Computed values

* ZrRh2Cu (space group P4/mmm), neutral interstitial C atom (C_{i}), 32-atom cell: DFT-LDA electronic DOS in a window of about ±0.4 eV centered on the Fermi energy 0.415 states/eV per atom
* AgSbS2 (space group Pnma), (010) surface, 9.6 Å film: HSEsol+SOC VBM depth below vacuum 6.09 eV
* La2Cr2C3 (space group C2/m), neutral interstitial H atom (H_{i}), 28-atom cell: HSE electronic DOS in a window of about ±0.4 eV centered on the Fermi energy 0.447 states/eV per atom
* GaB3N3P (space group P3m1), (11-20) surface, 7.2 Å film: PET-OMAD-S (machine-learned potential) surface energy per unit area 0.24 J/m^2
* WTiV2O8 (space group Cmmm), Fe substituting for V, 1 in 4: MS0 electronic DOS in a window of about ±0.4 eV centered on the Fermi energy 0.164 states/eV per atom, spin polarization around the Fermi energy 82.22 %, total spin magnetic moment of the cell 7.003 μB, maximum local spin moment 1.777 μB
* RbNaCdO2, (001) film, about 7 Å thick (on the ordered crystal's own axes), with Tl for the outermost Rb: HLE17 calculated E_g 2.60 eV
* Ba2Ag3GaAl4 (space group P-4m2), Mg substitutional on Ag (Mg_{Ag}) (4-fold site), 8.33% Mg: r²SCAN electronic DOS in a window of about ±0.4 eV centered on the Fermi energy 0.521 states/eV per atom
* RhPd2In4 (space group I4/mmm), neutral In vacancy, 28-atom cell: GGA-PBEsol electronic DOS in a window of about ±0.4 eV centered on the Fermi energy 0.468 states/eV per atom
* Mn5Rh (space group P-62m), (10-10) face, 11.3 Å film: DFT-LDA (remark: doubtful: the cells may be in different spin or electronic states, so their differences needn't come from the stated change) work function φ 4.56 eV
* Co2Pd2Ni5, film, in (100) orientation,, about 10 Å thick (on the ordered crystal's own axes), with Fe for the outermost Co: HSE electronic DOS in a window of about ±0.2 eV centered on the Fermi energy 0.253 states/eV per atom, spin polarization around the Fermi energy -16.00 %, maximum local spin moment 3.474 μB
* Nb2MoSi2 (space group P4/mbm), neutral interstitial C atom (C_{i}), 30-atom cell: GGA-PBEsol electronic DOS in a window of about ±0.4 eV centered on the Fermi energy 0.662 states/eV per atom
* Mg5Ta3N8 (space group R-3m), neutral Mg vacancy (V_{Mg}) (site 2 of 3), 32-atom cell, from the pure elements: PET-OMat-S (machine-learned potential) E_form 2.92 eV